Task: estimate the GGA-PBE result for AlGa2N3 (space group R3, no. 146).
Answer: volume 11.4 Å³ per atom

Q: What does GGA-PBEsol give for ordered AlP0.5As0.5 (space group R3m, no. 160) (under +3.6% shear between [0001] and [1-100]) (remark: without LO-TO splitting)?
A: The top optical phonon is 416 cm⁻¹.